Simulation summary

Mn₂Co₅Sn (Amm2) was studied in DFT-r2SCAN, where its formation energy per atom equals -0.07 eV atom⁻¹.
Nb₈Fe₇IrSb₈ (F4̄3m) was studied in DFT-r2SCAN, where its formation energy per atom equals -0.28 eV atom⁻¹.
Cu₃ZrO₄ (P1̄) was studied in DFT-r2SCAN, where its formation energy per atom equals -1.72 eV atom⁻¹.
Within DFT-HSE06, MgFe₄O₇ (C2/c) is found to have a formation energy per atom of -1.90 eV atom⁻¹.
Within r2SCAN+rVV10, SrHf₂CoP₄ (P2₁/m) is found to have a formation energy per atom of -1.13 eV atom⁻¹.
Within DFT-r2SCAN, Li₇CrN₄ (P4̄3m) is found to have a formation energy per atom of -0.69 eV atom⁻¹.
Y3GeTaCl5 (P21/m) was studied in r2SCAN+rVV10, where its formation energy per atom equals -1.98 eV atom⁻¹.
Within r2SCAN+rVV10, CdI2-type SiS2 (P-3m1) is found to have a formation energy per atom of -0.66 eV atom⁻¹. As measured, SiS2 (Ibam) has a formation enthalpy of -250.6 kJ/mol (298 K).
Within DFT-r2SCAN, Sc₂HfN (C222₁) is found to have a formation energy per atom of -0.95 eV atom⁻¹.
YInSe₂ (R3̄m) was studied in r2SCAN+rVV10, where its formation energy per atom equals -1.50 eV atom⁻¹.
Within r2SCAN+rVV10, CuMgMnPtSe4 (P-4m2) is found to have a formation energy per atom of -0.66 eV atom⁻¹.
TiSiOF₆ (P2₁) was studied in r2SCAN+rVV10, where its formation energy per atom equals -3.48 eV atom⁻¹.
Within r2SCAN+U, Mg2VO3 (Ibam) is found to have a formation energy per atom of -2.73 eV atom⁻¹.
MgBe₈P₆ (P2₁/m) was studied in DFT-r2SCAN, where its formation energy per atom equals -0.40 eV atom⁻¹.
Within DFT-r2SCAN, MoNi4P (P-62m) is found to have a formation energy per atom of -0.20 eV atom⁻¹.
Within DFT-r2SCAN, Zn₃WO₅ (P1) is found to have a formation energy per atom of -1.73 eV atom⁻¹.
TlAcS₂ (P4/mmm) was studied in r2SCAN+rVV10, where its formation energy per atom equals -1.57 eV atom⁻¹.
Within r2SCAN+rVV10, Hg₄CdTe₅ (P3m1) is found to have a formation energy per atom of -0.22 eV atom⁻¹.
Within r2SCAN+rVV10, niobium monoselenide (NbSe) (Pmc2₁) is found to have a formation energy per atom of -0.88 eV atom⁻¹.
Within r2SCAN+U, BaNi2HfO6 (C2) is found to have a formation energy per atom of -2.23 eV atom⁻¹.
Within DFT-r2SCAN, Li₂CaNiO₃ (R3m) is found to have a formation energy per atom of -2.06 eV atom⁻¹.
Cr₄InGeC₂ (P6₃/mmc) was studied in DFT-r2SCAN, where its formation energy per atom equals -0.01 eV atom⁻¹.
Within DFT-r2SCAN, YAu₃O₃ (I4₁32) is found to have a formation energy per atom of -1.18 eV atom⁻¹.
Within DFT-r2SCAN, CuWO3 (C2/m) (no spin) is found to have a formation energy per atom of -1.77 eV atom⁻¹.
Nb₂CN (R3̄m) was studied in DFT-r2SCAN, where its formation energy per atom equals -0.91 eV atom⁻¹.
Zn₃Sn₃P₄ (P4̄2₁m) was studied in r2SCAN+rVV10, where its formation energy per atom equals -0.18 eV atom⁻¹.
Z phase (CrTaN) was studied in DFT-PBEsol, where its formation energy per atom equals -0.90 eV atom⁻¹.
Within DFT-HSE06, CoF2 (P-31m) is found to have a formation energy per atom of -2.49 eV atom⁻¹. In the lab, CoF2 (P42/mnm) shows a formation enthalpy of -692 kJ/mol, or -2.391 eV/atom (single crystal, 298 K).
Rb₂Li₁₀Ca₇B₄₈F₁₂ (P4/mmm) was studied in r2SCAN+rVV10, where its formation energy per atom equals -1.23 eV atom⁻¹.
Within r2SCAN+U, NiHf₂O₆ (Pbcn) is found to have a formation energy per atom of -2.73 eV atom⁻¹.
Within DFT-r2SCAN, Ti₄MnInGa₂ (P4/mmm) is found to have a formation energy per atom of -0.34 eV atom⁻¹.
monoclinic tungsten(IV) oxide was studied in r2SCAN+U, where its formation energy per atom equals -1.98 eV atom⁻¹. In experiments on WO2 (P21/c), the formation enthalpy is -563 kJ/mol (298 K).